Simulation summary

NaYTiO4 in P4/nmm; r2SCAN+rVV10; ΔEf -3.3 eV/atom
molybdomenite (PbSeO₃); vdW-DF3-opt2; ΔEf -1.1 eV/atom [measured: formation enthalpy -537.6 kJ/mol, or -1.114 eV/atom (monoclinic, 298 K)]
tetragonal Gd₃Y₂Pt₂In in I-42m; r2SCAN; ΔEf -0.9 eV/atom
trigonal ZnRh₂Te₂ in P3m1; r2SCAN; ΔEf -0.2 eV/atom
Bi2MgS4 in Cm; r2SCAN+rVV10; ΔEf -0.7 eV/atom
tetragonal BaIr₂B₂H in P4/mmm; r2SCAN; ΔEf -0.6 eV/atom
NbRh2 in Pnma; PBE; ΔEf -0.5 eV/atom
rhombohedral Na₂CaSb₄O₁₂ in R-3; r2SCAN; ΔEf -1.9 eV/atom
orthorhombic K₂Cu₂Te₅ in Cmcm; r2SCAN+rVV10; ΔEf -0.5 eV/atom
β-ZrNCl; r2SCAN+D4; ΔEf -2.2 eV/atom
Sm3Ni2RuAl3 in P-62m; r2SCAN; ΔEf -0.5 eV/atom
C15 LaPt2 in Fd-3m; PBE; ΔEf -1.1 eV/atom
orthorhombic NaLaTi₂O₆ in Pmn2₁; r2SCAN; ΔEf -3.3 eV/atom
trigonal TlAcI in P-3m1; vdW-DF-cx; ΔEf -0.9 eV/atom
tetragonal PaSn₂O₄Cl in P4/mmm; r2SCAN; ΔEf -2.4 eV/atom
orthorhombic WIr₂ in Cmcm; LDA; ΔEf -0.4 eV/atom